[HSE06 hybrid DFT] HZO in Pc, substitutional W on the Hf site adjacent to substitutional F on the O site, polar orthorhombic phase, Hf and Zr in alternate (001) planes, charge +1, spin 1, on the O site with 2 Hf and 1 Zr at a mean 2.11 Å, about C1 symmetry, nucleus: Zr with 7 O at 2.03 to 2.29 Å, 3.38 Å from the atom with the most spin (remark: hardly checked against measurements for such a metal; the isotropic part lacks core polarization): anisotropic component (A∥ − A_iso)/2 of the ⁹¹Zr hyperfine tensor = -0.42 MHz
[r²SCAN on HSE06 geometries] monoclinic ZrO2 in P21/c, Pd on Zr's site, charge +1, spin 1/2, about C1 symmetry, nucleus: Zr with 7 O at 2.05 to 2.36 Å, 2.36 Å from the atom with the most spin (remark: hardly checked against measurements for such a metal; a lower, rearranged state exists; the isotropic part lacks core polarization; in a test radical the isotropic part was over 25% off the all-electron value): anisotropic component (A∥ − A_iso)/2 of the ⁹¹Zr hyperfine tensor = 0.42 MHz
[r²SCAN on HSE06 geometries] ZrSiO4 in I41/amd, Al on Si's site next to interstitial H, charge +1, spin 1/2, about C1 symmetry, nucleus: Zr with 8 O at 2.06 to 2.32 Å, 2.23 Å from the atom with the most spin (remark: the isotropic part lacks core polarization; in a test radical the isotropic part was over 25% off the all-electron value): anisotropic component (A∥ − A_iso)/2 of the ⁹¹Zr hyperfine tensor = 0.47 MHz
[PBEsol on HSE06 geometries] monoclinic hafnium oxide, substitutional Zr on the Hf site adjacent to substitutional S on the O site, charge -1, spin 1/2, on the O site with 3 Hf at a mean 2.08 Å, about C1 symmetry, nucleus: Zr with 6 O at 2.18 to 2.28 Å and 1 S at 2.40 Å, part of the defect and with the most spin (remark: hardly checked against measurements for such a metal; the orbital term is left out, and may be large; the isotropic part lacks core polarization): anisotropic component (A∥ − A_iso)/2 of the ⁹¹Zr hyperfine tensor = 10.6 MHz
[PBEsol on HSE06 geometries] corundum (alumina), substitutional Zr on the Al site adjacent to substitutional Zn on the Al site, charge +1, spin 1/2, about C1 symmetry, nucleus: Zr with 6 O at 1.96 to 2.19 Å, part of the defect, 4.28 Å from the atom with the most spin (remark: the isotropic part lacks core polarization): anisotropic component (A∥ − A_iso)/2 of the ⁹¹Zr hyperfine tensor = -0.79 MHz
[PBEsol on HSE06 geometries] wurtzite AlN in P63mc, Sc on Al's site next to Zr on Al's site, charge -1, spin 1, about Cs symmetry, nucleus: Zr with 5 N at 2.09 to 2.71 Å, part of the defect and with the most spin (remark: hardly checked against measurements for such a metal; the orbital term is left out, and may be large; the isotropic part lacks core polarization): anisotropic component (A∥ − A_iso)/2 of the ⁹¹Zr hyperfine tensor = -7.07 MHz